Computed values

1. Th2CN in #166, spin-orbit: if heavy: the bands' velocities (r2SCAN, with PBEsol's spin-orbit correction) ħω_p (r2SCAN, incl. any SOC correction) 4.95 eV
2. RbTi4Ge4Te4 in #65, spin-orbit: if heavy: the bands' velocities (r2SCAN, with PBEsol's spin-orbit correction) ħω_p (r2SCAN, incl. any SOC correction) 2.63 eV